Calculated properties

At the DD-RSH-CAM level, a substitutional manganese impurity at the silicon site in hafnium silicate (space group I4<sub>1</sub>/amd, tetragonal) (remark: this method missed its lab check on levels) shows a ZPL energy for hole capture by the -2 charge state of 5.11 eV, a lattice relaxation energy for hole capture by the -2 charge state of 1.51 eV, a mean phonon energy ħω for hole capture at q = -2 of 87 meV, a S (Huang–Rhys, lower bound) for h⁺ capture at q = -2 of 17.4, a classical barrier height E<sub>b</sub> for nonradiative h⁺ capture at q = -2 of 2.13 eV and a photoluminescence peak energy for radiative recombination of a valence-band hole with the defect in charge state -2 of 3.60 eV.
At the DD-RSH-CAM level, a substitutional niobium impurity at the germanium site in rutile germanium dioxide (remark: this method missed its lab check on levels) shows a ZPL energy for hole capture by the 0 charge state of 3.71 eV, a lattice relaxation energy for hole capture by the 0 charge state of 0.91 eV, a mean phonon energy ħω for hole capture at q = 0 of 91 meV, a S (Huang–Rhys, lower bound) for h⁺ capture at q = 0 of 10.0, a classical barrier height E<sub>b</sub> for nonradiative h⁺ capture at q = 0 of 2.15 eV and a photoluminescence peak energy for radiative recombination of a valence-band hole with the defect in charge state 0 of 2.80 eV.
At the hybrid DFT (HSE06) level, a substitutional silicon impurity at the selenium site in ordered Mg<sub>0.125</sub>Zn<sub>0.875</sub>Se (space group F-43m, cubic) (ordered alloy, 16e, Zn×4 at 2.47 Å on average) shows an E<sub>ZPL</sub> (electron capture, initial charge 0) of 1.26 eV, a Franck–Condon shift for electron capture at charge 0 of 0.45 eV, a mean phonon energy E<sub>ph</sub> for capture of an electron by the 0 charge state of 26 meV, a S (Huang–Rhys, lower bound) for e⁻ capture at q = 0 of 17.3, a classical nonradiative multiphonon (NMP) barrier for electron capture in charge state 0 of 0.37 eV and a photoluminescence peak energy for radiative recombination of a conduction-band electron with the defect in charge state 0 of 0.81 eV.
According to hybrid DFT (HSE06), a substitutional cadmium impurity at the boron site in zinc blende boron phosphide (remark: not converged with the cell's size; not checked against measurements) has an E<sub>ZPL</sub> (electron capture, initial charge 0) of 1.23 eV, a Franck–Condon shift for electron capture at charge 0 of 0.12 eV, a mean phonon energy E<sub>ph</sub> for capture of an electron by the 0 charge state of 83 meV, a S (Huang–Rhys, lower bound) for e⁻ capture at q = 0 of 1.5, a classical nonradiative multiphonon (NMP) barrier for electron capture in charge state 0 of 2.52 eV and a photoluminescence peak energy for radiative recombination of a conduction-band electron with the defect in charge state 0 of 1.11 eV.